| compound | symmetry | theory | calculated smallest direct gap [eV] |
|---|---|---|---|
| ordered Ca2SnTe0.5Se2.5 | No. 12 | HSE06 | 1.719 |